We ran PBE0-D3(BJ) on the gas-phase reaction FeCp(SiH3)(CO)2 → FeCp(CO)2 + SiH3 (remark: not checked against measurements) and found that its bond dissociation enthalpy at 298 K is 236.3 kJ/mol and its reaction entropy ΔS_r (298 K, 1 bar) is 182 J/(mol K).
We ran detailed balance with unit sticking on optB88-vdW//rev-vdW-DF2 on CH4 adsorbed on Ni/Si-terminated NiSi(010) (axes b < a < c) (remark: the same calculation in rev-vdW-DF2 missed its lab check on binding energies) and found that its log10(k_d/s⁻¹) for desorption at 200 °C is 11.1, its log10(k_d/s⁻¹) for desorption at 300 °C is 11.2 and its log10(k_d/s⁻¹) for desorption at 400 °C is 11.2.
We ran HSE06 on r²SCAN geometries on an O atom (bonded to 2 In and 1 Ga; 2.92 Å from the defect) at an O vacancy holding one H (charge -1; as H on metal; the missing O was bonded to 3 In and 1 Ga; nearest metals In at 1.6 Å, In at 1.7 Å, In at 2.5 Å, In at 3.3 Å and In at 3.4 Å) in amorphous In-Ga-Zn oxide (In:Ga:Zn = 4:1:1) (remark: such values missed their lab check; a learned potential made the glass; it may ionize in a larger cell; metals trap two of the electrons, and in HSE06 such forms are almost never as stable as charge +1) and found that its ¹⁷O quadrupolar coupling constant C_Q is 4.76 MHz.
When the gas-phase reaction InCl2(NHiPr) → InCl2(NH2) + propene is calculated with CCSD(T)//PBE0-D3(BJ) (remark: not checked against measurements), the reaction enthalpy ΔH_r at T = 298 K is 66.4 kJ/mol.
We ran DFT-r2SCAN on diffusion of Ti-site Sn via Ti vacancies in hcp Ti (path: the lowest for long-range travel within one plane) and found that its activation energy for migration is 0.52 eV.
We ran HSE06 on r²SCAN+rVV10 geometries on Be_Al substitutional defect at the 180° DW on (10-10) in wz-AlN (IDB*-type inversion domain wall (zigzag), defect in the -1 charge state, areal defect density 1/185 Å⁻²) (remark: not checked against measurements; uncorrected for its images' field, which can attract the wall) and found that its binding energy between defect and domain wall, E_b > 0 for attraction is 0.158 eV and its absolute domain-to-domain energy difference of the defect is 0.000 eV.
When interstitial Be in monoclinic ZrO2 in P21/c (in the lowest form on its migration path) is calculated with DFT-r2SCAN (remark: not checked against measurements), the algebraically smallest eigenvalue of P_ij, the elastic dipole tensor, in the +2 charge state with E_F at the valence-band edge (positive if the crystal expands) is -4.6 eV, the elastic dipole tensor, middle principal component, q = +2, E_F at VBM, positive if the defect expands the lattice is 2.0 eV and the elastic dipole tensor, max. principal value (q = +2, E_F at VBM, > 0 for expansion) is 13.1 eV.
We ran ωB97M-V//r²SCAN+rVV10 on SiMe3(OMe) adsorbed on bare anatase TiO2(101) (coverage 0.86 per nm², intact) (remark: not checked against measurements) and found that its adsorption energy (negative if bound) is -1.20 eV.
When the reaction HCl(g) → HCl(surface, split or whole) on AlN(10-10), with one NH2 on each top Al and one H on each top N, after adsorbing 6.5 HCl per nm² (0.93 nm² cell) is calculated with r²SCAN+rVV10 (remark: not checked against measurements), the mean reaction energy between zero coverage and this coverage is -1.44 eV and the incremental reaction energy, averaged from 4.3 per nm² up to this coverage is -1.18 eV.
When Ta at the In position (Ta(In)) in cubic InP in F-43m (1×10^20 uncharged defects per cm³, each with 2 unpaired electrons) is calculated with r²SCAN + T-matrix and Boltzmann transport (remark: this method missed its lab check; leaves out scattering by the defect's spin or reorientation), the drop in κ_lat at T = 300 K is 36 % and the additional thermal resistivity at 300 K is 8.9 m K/kW.
When a vacancy of Ga in zinc-blende GaP in F-43m (charge -1, spin 1, about C3v symmetry, nucleus: P with 4 Ga at 2.36 to 2.39 Å, 3.91 Å from the atom with the most spin, mean of 6 alike) is calculated with DFT-HSE06 (remark: the isotropic part lacks core polarization), the ³¹P Fermi contact hyperfine constant is 15.5 MHz and the ³¹P anisotropic hyperfine coupling constant b (A∥ = a + 2b) is 8.00 MHz.
When the reaction Hhfac → hfac* + H* (by O-H scission, opening one of the surface's Si-N bonds; Hhfac = hexafluoroacetylacetone (enol)) on amorphous Si3N4 with 4.3 NH2 and 4.3 NH per 100 Å² of surface (surface cell area 1.16 nm², p = 10 Pa) is calculated with transition-state theory on r²SCAN+rVV10 (remark: this method missed its lab check on sticking probabilities; its edge-sharing tetrahedra may be unusually reactive; one patch of a glass that a learned potential made; the product can fall back, so it assumes a further step that takes 1 s; the slab has a lower form; with estimated vibrations), the log10(net TOF / s⁻¹) at 150 °C, without competing reactions is -4.4, the log10(net TOF / s⁻¹) at 250 °C, without competing reactions is -6.2, the log10(net TOF / s⁻¹) at 350 °C, without competing reactions is -7.4 and the log10(net TOF / s⁻¹) at 450 °C, without competing reactions is -8.3.